Calculated properties

compound & space group & system & functional & remark & total magnetic moment per cell [Bohr magnetons] & largest on-site spin moment [Bohr magnetons] \\
\hline
monoclinic SrAgO$_{2}$ & #12 & platinum atom occupying a silver lattice site (Pt$_\text{Ag}$) (10-fold site), 1 out of 6 & DFT-PBEsol & - & 0.991 & 0.414 \\
Bi2Sb2Se3Te3 & - & neutral Sb-on-Te antisite (3-fold site) in a sheet, 20-atom cell & DFT-r2SCAN & - & 1 & 0.208 \\
triclinic CuFeBr$_{2}$I$_{2}$ & #1 & sulfur atom occupying an iodine lattice site (S$_\text{I}$) (site 1 of 2), 1 out of 8 & DFT-r2SCAN & - & 1 & 3.732 \\
K2NiF4-type Sr$_{2}$VO$_{4}$ & - & manganese atom occupying a vanadium lattice site (Mn$_\text{V}$), 1 out of 5 & HISS & - & 7 & 2.768 \\
monoclinic Ac$_{2}$MnNiO$_{6}$ & #12 & lead atom occupying a manganese lattice site (Pb$_\text{Mn}$), 1 out of 4 & DFT-PBEsol & - & 17 & 2.715 \\
zinc blende beryllium telluride & - & tin atom occupying a tellurium lattice site (Sn$_\text{Te}$), 1 out of 27 & r2SCAN0 & - & 2 & 0.536 \\
monoclinic Y$_{2}$ZnGeN$_{4}$ & #6 & carbon atom occupying a nitrogen lattice site (C$_\text{N}$) (next to 2 Ge), 1 out of 16 & DFT-r2SCAN & - & 1 & 0.539 \\
orthorhombic YScN$_{2}$ & #47 & neutral yttrium vacancy defect (Vac$_\text{Y}$) (site 1 of 2), 24-atom simulation cell & WC & doubtful: the moment doesn't fit the electron count, so bands are partly filled on this k-mesh & 0.613 & 0.173 \\